| compound | case | theory | Ti-N distance (bond to the leaving group) [Å] | magnitude of the imaginary frequency [cm-1] | Ti-F distance (forming bond) [Å] | angle between the forming bond and the bond to the leaving group [degrees] |
|---|---|---|---|---|---|---|
| the first transition state in the aqueous cleavage of the Ti-N bond of TiF3-NHTi(OH)3 (a cluster model of the oxidised surface of a nitride of Ti) by HF2⁻ | 3 further explicit waters, etchant at 1 mol/L, a path on which the metal first binds the new group; at this point: Ti-F forms and H transfer | B3LYP-D4/C-PCM | 2.179 | 159 | 2.309 | 110 |